At the r2SCAN-D4//rev-vdW-DF2 level, solid Ru(C5H4Br)(C5H5) (C5H4Br has SMILES Brc1ccc[cH-]1) (molecular crystal, sp. gr. P21/m, Z(primitive) = 2) (remark: the same calculation in rev-vdW-DF2 missed its lab check on differences between like compounds; melting and decomposition are ignored; this method overstates metal-organics' vapor pressures, on average over tenfold) shows a log10 of the vapor pressure in Pa (25 °C) of 1.3, a log10 of the vapor pressure in Pa (75 °C) of 3.3, a log10 of the vapor pressure in Pa (125 °C) of 4.9 and a sublimation temperature at a vapor pressure of 1 Torr of 317 K.
According to optB88-vdW//rev-vdW-DF2, O$_{2}$ on the (111) surface of nickel (remark: the same calculation in rev-vdW-DF2 missed its lab check on binding energies) has a harmonic free energy of adsorption at 10 Pa (200 °C) of -0.52 eV, a harmonic free energy of adsorption at 10 Pa (300 °C) of -0.28 eV and a harmonic free energy of adsorption at 10 Pa (400 °C) of -0.04 eV.
According to RPBE//r2SCAN+rVV10, the reaction Hf(C2H5)* + F* + Zn(C2H5)2(g) → Hf(C2H5)2* + ZnF(C2H5)(g) at a top Hf atom (originally bonded to 6 F) on (100) facet of HfF$_{4}$ (surface unit cell of 1.52 nm²) (remark: not checked against measurements) has a reaction energy of the ligand's uptake of 1.64 eV.
At the B2GP-PLYP-D3(BJ)//ωB97X-D3(BJ) level, the gas-phase dissociative ionization e⁻ + CH2FCH=CH2 → allyl⁺ + F + 2 e⁻ (parent molecule: 3-fluoropropene, allyl: allyl radical) (remark: this method's mean absolute error is over its lab check's limit) shows a thermochemical threshold energy at 0 K of 12.06 eV.
At the r2SCAN+rVV10 level, the reaction HfCp(NMe2)3 → C11H22HfN3* + H* (by C-H scission; HfCp(NMe2)3 = (cyclopentadienyl)tris(dimethylamido)hafnium) at a full inhibitor layer of trichloro(propyl)silane (bound by Si(nPr)Cl3 → SiC3H7* + 3 Cl*; 1.3 per nm²) on bare W(110) (1.48 nm² cell) (remark: the inhibitors move aside, over an unknown barrier) shows a reacting C-H distance at the transition state of 1.60 Å, a reacting H-W distance at the transition state of 1.83 Å and a reacting C-W distance at the transition state of 2.59 Å.
At the PW6B95-D3(BJ)//ωB97X-D3(BJ) level, SiCl(CH$_{3}$)$_{3}$ + N$_{2}$H$_{4}$ → Si(CH$_{3}$)$_{3}$(NHNH$_{2}$) + HCl (gas-phase protonolysis) (remark: the same calculation in ωB97M-V missed its lab check on activation energies) shows an activation enthalpy at 298 K (from separated reactants, singlet path) of 69.3 kJ/mol.
At the optB88-vdW//r2SCAN+rVV10 level, butyltrihydroxysilane adsorbed on bare Mo(110) (1.12 nm² cell) (remark: not checked against measurements) shows a molecular adsorption energy (negative if bound) of -1.74 eV.
At the HSE06 level, a H–F defect pair (H$_{\mathrm{i}}$–F$_{\mathrm{i}}$) in baddeleyite (ZrO$_{2}$) (charge +1, spin 1/2, about C1 symmetry, nucleus: F with 2 O at 2.14 to 2.31 Å and 3 Zr at 2.25 to 2.47 Å, part of the defect, 2.14 Å from the atom with the most spin) (remark: in a test radical the isotropic part was over 25% off the all-electron value) shows a principal ¹⁹F hyperfine value (smallest in size) of 161 MHz, a principal ¹⁹F hyperfine value (middle in size) of 166 MHz, a principal ¹⁹F hyperfine value (largest in size) of 615 MHz and a core-polarization part of the isotropic ¹⁹F hyperfine coupling of -103 MHz.
At the PBEsol ΔSCF on r2SCAN+rVV10 geometries level, a C atom (bonded to 2 H, N and C; one of 3 alike) of intact adsorbed NEt3 on amorphous HfO2 with 6.7 OH per nm² (coverage 0.84 per nm²) (remark: not checked against measurements; one small patch, and a learned potential made the glass) shows a core-level C 1s binding-energy shift (relative to C bonded to 2 H, N and C in gaseous NEt3) of -1.10 eV.
According to r2SCAN + transition-state theory with r2SCAN vibrations, Al–vacancy pair on the W sublattice in hexagonal Al$_{5}$W (P6$_{3}$22, #182) (remark: this method missed its lab check on diffusion in compounds; its lowest form is Al vacancy plus 2 × Al on W's site; uses lower magnetic states in which it wasn't relaxed) has a log10 of the defect's own diffusion coefficient in cm²/s at 300 °C (in the basal plane) of -41.0.
At the r2SCAN level, an O atom (bonded to 1 In, 1 Ga and 1 Zn; to 1 In, 2 Ga and 1 Zn without the defect; 3.07 Å from the defect) at an O vacancy (charge +2; the missing O was bonded to 1 In, 1 Ga and 1 Zn; nearest metals Zn at 2.4 Å, In at 2.5 Å, Ga at 2.8 Å, Zn at 3.1 Å and Zn at 3.3 Å) in non-crystalline In–Ga–Zn oxide with [In]:[Ga]:[Zn] = 1:3:2 (remark: such values missed their lab check; a learned potential made the glass) shows a quadrupole coupling C_Q of ¹⁷O of -3.67 MHz and a field-gradient asymmetry η of 0.69.
At the scalar-relativistic Hartree-Fock level, the H + Ba system (two neutral atoms in free space) (lowest state found, referenced to the free atoms) (remark: not checked against measurements) shows an interaction energy (1.2 Å apart) of 7.535 eV, an interaction energy (1.3 Å apart) of 4.896 eV, an interaction energy (1.4 Å apart) of 2.999 eV, an interaction energy (1.5 Å apart) of 1.604 eV, an interaction energy (1.6 Å apart) of 0.570 eV and an interaction energy (1.8 Å apart) of -0.755 eV.
According to HISS, an O vacancy with added SH near the interface of amorphous Al2O3 on amorphous InGaZnO4 (0.2 Å into the amorphous InGaZnO4 from interface 1) (remark: one site in one model; a metastable level in HSE06; the passivant doesn't stay bonded at the defect; the same calculation in HSE06 missed its lab check) has a transition level above valence band of amorphous InGaZnO4 (+2/+1) of 1.70 eV.
At the a collision-limit estimate on CCSD(T)//PBE0-D3(BJ) level, the gas-phase reaction SiCl2(PMe3) → SiCl2 + PMe3 (remark: not checked against measurements) shows a log10 of an upper bound on the high-pressure rate constant in s⁻¹ (200 °C) of 7.1, a log10 of an upper bound on the high-pressure rate constant in s⁻¹ (300 °C) of 9.0 and a log10 of an upper bound on the high-pressure rate constant in s⁻¹ (400 °C) of 10.3.
According to PBEsol ΔSCF on r2SCAN+rVV10 geometries, an O atom (bonded to C, and to Si of the surface; O-C 1.31 Å, O-surface Si 1.83 Å) of intact adsorbed Cr(CO)6 on pristine p(2×2)-reconstructed Si(100) with buckled dimers (surface coverage 0.85 nm⁻²) (remark: its lab check passed, but had no case like this; less sure, as electrons probably drifted into a level that the hole pulls down) has a core-level O 1s binding energy (from the vacuum level of the adsorbate-free surface, calibrated to one measured line) of 537.32 eV.
According to rev-vdW-DF2, CH2 adsorbed on Ir(111) precovered with 7.8 CH3 per nm² (1.03 nm² cell) (remark: the layer rearranges into a higher form than its reference, and a lower one may exist; an adsorbed state may be short-lived) has a net Bader charge on the adsorbate of -0.24 e, a work function change on adsorption of -0.15 eV and a highest harmonic wavenumber of the adsorbate of 2974 cm-1.